DFT results

Crystal	Space group	System	Method	Remark	Surface energy [J/m²]
trigonal Ta₆HfMg₂O₁₁(101̄0)	P3̄m1	-	DFT (r2SCAN)	perhaps lowered by a distortion	1.6
TiMo2	I4/mmm	(001) surface	DFT-PBE	-	2.5
monoclinic KSi₂N₄H₃(001)	P2₁	-	r2SCAN+rVV10	-	0.3
TlBiCl6	C2	(001) surface	vdW-DF3-opt2	-	0.1
rhombohedral Al₃Li₂AsO₈(022̄1)	R3̄m	-	DFT (r2SCAN)	may be polar	1.7
hexagonal PtSr(101̄0)	P6₃/mmc	-	DFT-PBE	-	0.6
β-BaZn2As2	I4/mmm	(001) surface	r2SCAN+rVV10	-	0.7
Hf2TcOs	Fm-3m	(110) surface	DFT (r2SCAN)	-	2.7
tetragonal OsLaSi(001)	P4/nmm	-	DFT (r2SCAN)	-	0.4
hexagonal Cu₂La(101̄1)	P6/mmm	-	DFT-PBE	-	0.9
orthorhombic ordered ZrTa₀.₅Nb₀.₅(001)	Immm	-	r2SCAN+rVV10	-	2.2
hexagonal PbCuPd(101̄1)	P6₃/mmc	-	r2SCAN+rVV10	perhaps lowered by a distortion	0.7
hexagonal Ir₃BaB₂(101̄1)	P6/mmm	-	DFT-PBE	-	1.2
orthorhombic ScOF(011)	Fdd2	-	DFT (r2SCAN)	-	0.9
tetragonal AuW₂Hf(001)	P4/nmm	-	r2SCAN+rVV10	-	1.8
HfZrO4	P-1	(11-1) surface	DFT (r2SCAN)	-	1.2